DFT results

Calculations on trigonal GeSSe (P3m1) with optB88-vdW yield a B_0 of 38 GPa. Measurements on Ru (P63/mmc) find a bulk modulus of 320.8 GPa (300 K). Calculations on cubic Ru (Fm-3m) with PBE yield a B_0 of 309 GPa. With PET-MAD-S 1.6+D3(BJ) (machine-learned potential), we obtain for InB7N8 (Cm) a B_0 of 73 GPa. With PET-MAD-S 1.6 (machine-learned potential), we obtain for tetragonal PbCuPF (P4/mmm) a B_0 of 64 GPa. With MACE-MPA-0 (machine-learned potential), we obtain for NbTa2Si6 (C222) a B_0 of 246 GPa. With PET-OMAD-S (machine-learned potential), we obtain for orthorhombic AgBiAsI (Pmc21) (remark: doubtful: it relaxed to a cell whose proportions differ from the given one's by over 8%) a B_0 of 27 GPa. With SevenNet-0 (machine-learned potential), we obtain for trigonal iridium cobalt nickel silicide (IrCoNiSi6) (P3m1) a B_0 of 172 GPa. With PBE, we obtain for cubic palladium silicide (PdSi) (P213) a B_0 of 148 GPa. With PET-OMat-S (machine-learned potential), we obtain for YPt4B (P6/mmm) a B_0 of 182 GPa. Calculations on hexagonal CrTi6C4Al (P-6m2) with PET-OMat-S (machine-learned potential) yield a B_0 of 181 GPa. Calculations on In2GaAl3As6 (P3m1) with PBE yield a B_0 of 59 GPa. In the lab, SrTiO3 (perovskite, Pm-3m) at ambient pressure shows a bulk modulus of 178.7 GPa (isothermal). With rigid-ion Morse (force field), we obtain for cubic perovskite SrTiO3 (at p = 3 GPa) a B_0 of 183 GPa.